Computed values

At the r²SCAN with HSE06 band edges level, Yb3Ge5 deposited on CdTe(110) (remark: this method failed a lab check: a barrier's change between two contacts on one III–V crystal; this method failed a lab check: a barrier's change between two nitrides or other such compounds on Si or Ge) shows an E_c − E_F at the interface of -0.145 eV and an E_F − E_v at the interface of 1.39 eV.

At the HSE06 with r²SCAN's spin-orbit shift level, an YOI/MoSeTe van der Waals heterostructure shows a computed bandgap of MoSeTe of 1.59 eV and a computed bandgap of YOI of 4.44 eV.